Computed values

When LiGeF5(110) [C2/c, no. 15] is calculated with r²SCAN, the E_ads of CO (this calculation's functional) is -0.226 eV and the internal bond length r of CO(ads) is 1.123 Å.

Experimentally, SiC (phase not stated) has a bulk modulus of 230.2 GPa (Birch-Murnaghan fit to 68.4 GPa with K0' = 4, diamond anvil cell compression). When 27R-silicon carbide [R3m, no. 160] is calculated with r²SCAN, the bulk modulus B_0 is 228 GPa.

When Cs12Pb11GeBr24Cl12 [Cm] is calculated with HSEsol, the net magnetic moment μ is 0.0 Bohr magnetons per atom.

We ran r²SCAN on TiNbSbO6 [Pna21, no. 33] and found that its theoretical band gap is 2.3 eV.

We ran HSE on Sr6ScAl(BO3)6 [R-3, no. 148] and found that its theoretical band gap is 6.9 eV.

We ran r2SCAN+rVV10 on AcOCl (actinium oxychloride) [P4/nmm, no. 129] and found that its enthalpy of formation is -3.6 eV atom⁻¹.

We ran HSE on Sr6HfO8 [Fm-3m, no. 225] and found that its enthalpy of formation is -3.0 eV atom⁻¹.

When Ti4GaN2 [Cmcm, no. 63] is calculated with r²SCAN, the enthalpy of formation is -1.4 eV atom⁻¹.

When Sr3RhSn3 [C2/m, no. 12] is calculated with r2SCAN+rVV10, the theoretical band gap is 0.0 eV.

When Mg2PN3 [Cc, no. 9] is calculated with r²SCAN, the ρ is 3.10 g cm⁻³, the energy above the convex hull of competing phases is 86 meV/atom and the energy of cohesion is 4.57 eV atom⁻¹.

We ran RPA, on RPBE's structures on TmZr2Pd9(001) [P4/mmm, no. 123] and found that its H adsorption energy (RPA) is -0.55 eV, its ΔE_ads of CO at the RPA level is -1.01 eV and its RPA relative adsorption energy E_ad(H) − E_ad(CO) is 0.46 eV.

When PrCuGe2(111) [Cmcm, no. 63] is calculated with r²SCAN, the work function φ is 3.6 eV.

When Be8GaSn7As16 [I-4, no. 82] is calculated with r2SCANh, the net magnetic moment μ is 0.0 Bohr magnetons per atom.

We ran an optimally tuned hybrid (PBE-based) on kesterite Ag2ZnGeS4 and found that its tuned amount of Fock exchange in the short range is 27.4 % and its quadratic spread of the Wannier function used to tune the functional is 2.20 Å².

When In8Ga16Al7SbO48 [C2, no. 5] is calculated with r2SCANh, the theoretical electronic band gap E_g with SOC included is 1.79 eV, the ρ is 5.79 g cm⁻³ and the energy above the convex hull of competing phases is 66 meV/atom.

When GaAl2P3 [Cc, no. 9] is calculated with r²SCAN, the mean linear thermal expansion coefficient at room temperature within the full quasi-harmonic approximation (r2SCAN) is 4.0 10⁻⁶/K and the fraction of the positive contribution to thermal expansion canceled by modes with negative Grüneisen parameters at room temperature (r2SCAN) is 17 %.